Simulation summary

Compound, Functional, Volume added by the dopant [Å³], Energy left once the dopant is taken out [eV], "Volume change left once the dopant is taken out, in size [Å³]"
"In_Si at the a-Mo₀.₃₃Si₀.₆₇/Si contact (sample 1, plane 2, site 3, neighbours: 1 Mo, 4 Si)", r2SCAN, 12.6, -0.013, 8.9
"Se for Si in plane 2 (site 4, with 2 Ti and 3 Si as neighbours) at a contact of amorphous Ti0.50Si0.50 on Si, sample 23", r2SCAN, 8.26, 0.00079, 0.24